crystal	space group	functional	result
C30H28B2N2O4	P-1	r2SCAN+rVV10	C44 6.9 GPa; C55 8.6 GPa; C66 6.5 GPa; C14 -0.4 GPa; C15 2.4 GPa; C16 -3.8 GPa
Cr2NiO8Pb	P-3m1	r2SCAN+U	m_h (∥ ab) 3.6 m_e; hole effective mass along the c axis 28 m_e
Sc4FeIn	C2/c	r2SCAN	shortest Sc–Fe distance 2.63 Å; shortest Sc–In distance 3.01 Å
AgCsF6Fe	Pnma	r2SCAN+U shifted to the HSE06 gap	index of refraction along a at a wavelength of 589 nm 2.07; index of refraction along b at a wavelength of 589 nm 1.64; index of refraction along c at a wavelength of 589 nm 1.70
Pd3SnTe	Pmmn	r2SCAN+rVV10	ε_1 at 633 nm -10; imaginary part of the relative permittivity at 633 nm 17
Y2Au6Ga	P-3m1	r2SCAN	unscreened plasma frequency 4.73 eV; root mean square (RMS) electron velocity on the Fermi surface 6.67 ×10⁵ m/s; ρλ 16.2 ×10⁻¹⁶ Ω m²; smallest intraband plasma frequency 4.21 eV; largest intraband plasma frequency 4.97 eV; resistivity–mean free path product along the best axis 15.3 ×10⁻¹⁶ Ω m²
magnesium indium sulfide	Fd-3m	r2SCAN	EFG tensor eigenvalue V_zz for Mg 0.00 ×10²¹ V/m²; EFG tensor eigenvalue V_zz for In -0.88 ×10²¹ V/m²; quadrupole asymmetry parameter for indium 0.00; In quadrupolar coupling constant C_Q (absolute value) 16.4 MHz; highest nuclear quadrupole resonance frequency of indium 2.73 MHz; EFG tensor eigenvalue V_zz for S -0.22 ×10²¹ V/m²
Au10GaZn6	P-31m	r2SCAN	N(E_F) including spin-orbit coupling 0.27 per eV per atom